{"compound": "MgO", "space_group": "Fm-3m", "system": "B on Mg's site next to Ga on Mg's site, in its lowest form at each charge", "method": "r2SCAN meta-GGA", "remark": "not checked against measurements", "(+2/0) CTL above the VBM [eV]": 4.25, "∂(ε(+2/0) − E_VBM)/∂P [meV/GPa]": 34, "pressure coefficient of the (+2/0) transition level relative to the conduction band, as depth below the CBM [meV/GPa]": 27}
{"compound": "interstitially incorporated Ag in H-containing amorphous SiOCN (11% H)", "system": "mean over cells' lowest sites", "method": "DD-PBE0 on r2SCAN geometries", "remark": "not checked against measurements; the glass is a bond-switching model", "(+1/-1) CTL above the VBM [eV]": 4.22}